Calculated properties

compound; space group; system; method; remark; result
alpha-quartz SiO2; P3221; B on Si's site next to C on Si's site, charge 0, C1 symmetry; DFT (r2SCAN); -; "d_min(C–O) at the defect 1.199 angstrom; mean B–O distance (defect B to 3 O neighbours) 1.368 angstrom; net integrated spin magnetization 1 μB"
m-HfO₂; -; C_O–Y_Hf pair, charge 0, at a 3-fold site of O, C1 symmetry; HSE06 at r²SCAN's lattice; -; carbon–oxygen bond distance in the defect center 1.463 angstrom
clean Ru(0001); -; "C atom (in C5H7O2; bonded to O and 2 C, and to Ru of the surface) of the adsorbed product of the step Cu(acac)2 → Cu(acac)* + acac*, coverage 0.99 per nm²"; r²SCAN+rVV10; the product may have lower forms; "C–O bond length 1.31 angstrom; shortest C-C bond distance 1.46 angstrom; length of the longest carbon–carbon bond 1.50 angstrom; d(C–Ru_surf) 2.38 angstrom; vertical distance above the highest heavy atom of the adsorbate-free surface 2.1 angstrom"